* IrSn2 in Fm-3m: DFT-PBE unit cell dimension a 6.433 angstrom, D_calc 10.72 g/cm3, ⟨d_NN⟩ 2.786 angstrom; vs experimental value: a = 6.34 Å (fluorite, 298 K)
* Sb2As2Se3Te3 in #6, -2.4% uniaxial strain along [100]: PBE+D3(BJ) unit cell dimension a 11.14 angstrom, length of lattice vector b 4.006 angstrom, unit-cell parameter c 12.34 angstrom, D_calc 6.107 g/cm3, ⟨d_NN⟩ 2.682 angstrom, shortest Te nearest-neighbour distance 2.630 angstrom